Calculated properties

With HISS, we obtain for ScZrN2 (R-3m) a density of states within about 0.2 eV of the Fermi level of 0.201 states/eV per atom and a mean Fermi velocity of 9.536 10⁵ m/s.
Calculations on the Ir_Sc (q = 0) defect (15-fold site) in Sc3IrO (No. 63) (30-atom host supercell) with HSE06 yield a density of states within about 0.4 eV of the Fermi level of 0.483 states/eV per atom.
Calculations on Hg substituting for Ga in Mg3Ru3Ga2B (P31m) (1 in 6) with PBEsol yield a density of states within about 0.4 eV of the Fermi level of 0.601 states/eV per atom.
With N12, we obtain for MgCu5 (No. 155) a density of states within about 0.4 eV of the Fermi level of 0.292 states/eV per atom.
Calculations on K6Pt3GeC17N18 (No. 8) with N12 yield a calculated widest gap near the Fermi level of 2.901 eV and a calculated gap between filled and empty levels of 2.901 eV.
With r²SCAN, we obtain for the (110) face of CoPd2Al3 (No. 123) (6.2 Å thick layer) a density of states within about 0.2 eV of the Fermi level of 0.461 states/eV per atom, a spin polarisation near the Fermi level of -13.11 % and a largest spin moment on one atom of 1.227 μB.
Calculations on the Na_Bi defect in tetradymite-type Bi2Te2Se (No. 166) (1 out of 14) with HSE06 (remark: doubtful: it includes the strain energy of another functional's geometry) yield a substitution energy of 0.40 eV.
Calculations on a (110) thin film of YPtPdIn (t ≈ 12 Å, outermost In atoms replaced with Cd) with PBEsol yield a density of states within about 0.2 eV of the Fermi level of 0.540 states/eV per atom.
Calculations on the P_As defect (site 2 of 2) in La6GeAs3S2 (No. 2) (1 out of 9) with r²SCAN yield a substitution energy of 0.00 eV.
With r²SCAN, we obtain for BaCa3Sb2O (No. 107) a volume of 28.6 Å³ per atom.
Calculations on Ba3Al2Bi4 (No. 12) with HSE06 yield a calculated band gap of 0.00 eV.
With HSE06, we obtain for the Vac_In (q = 0) defect (site 1 of 3) in In5GaSb6 (No. 1) (36-atom host supercell) a calculated widest gap near the Fermi level of 0.277 eV and a calculated gap between filled and empty levels of 0.000 eV.
Calculations on the (11-20) surface of V2GaC (R3m) (8.7 Å film) with MACE-MPA-0 (machine-learned potential) yield a surface energy of 2.57 J/m².
With r²SCAN, we obtain for the (110) face of MgRuNiGa (No. 216) (8.4 Å thick layer) a surface energy of 1.74 J/m².
With HSE06, we obtain for PtAgCu3 (No. 107) a density of states within about 0.4 eV of the Fermi level of 0.292 states/eV per atom.
Calculations on the In_Au defect (site 2 of 2) in Sr5Au2Ag (No. 69) (1 out of 8) with r²SCAN yield a density of states within about 0.4 eV of the Fermi level of 0.692 states/eV per atom.